Simulation summary

crystal & space group & case & theory & remark & a_iso(²⁷Al) [MHz] & axial part b of the aluminum-27 hyperfine interaction (A∥ = A_iso + 2b) [MHz] \\
\hline
wurtzite aluminium nitride & #186 & titanium incorporated on the aluminum sublattice (Ti_Al), charge 0, spin 1/2, about Cs symmetry, nucleus: Al with 4 N at 1.88 to 1.90 Å, 3.03 Å from the atom with the most spin, mean of 2 alike & HSE06 & the isotropic part lacks core polarization & 16.3 & 0.82 \\